compound, space group, case, functional, remark, result
Al3InAs4, "Amm2, no. 38", -, GFN1-xTB (tight binding), -, volume 22.0 Å³/atom
Mg5S4Te, "I-4m2, no. 119", -, PET-OMat-S (machine-learned potential), -, bulk modulus 49 GPa
3R-MoS2, "R3m, no. 160", "(0001) biaxial strain, ε = +1.5%", LDA, -, "energy relative to the unstrained cell 6.418 meV/atom; mean in-plane stress, positive in tension 4.239 GPa"
HfSSe, P3m1, -, PET-OMat-S+D3(BJ) (machine-learned potential), -, elastic constant C44 15.12 GPa
SnMg2SiO6, "R3, no. 146", -, MACE-MPA-0 (machine-learned potential), without LO-TO splitting, highest zone-center phonon 679 cm-1
InAl2P3, P3m1, -, PBE, -, electron effective mass 0.35 m_e
BiAg3Se3, "R3c, no. 161", -, PBE, -, volume 25.7 Å³/atom
HfZr3Se8, P-3m1, +0.8% biaxial strain in the (0001) plane, PET-OMat-S+D3(BJ) (machine-learned potential), without LO-TO splitting, highest zone-center phonon 250 cm-1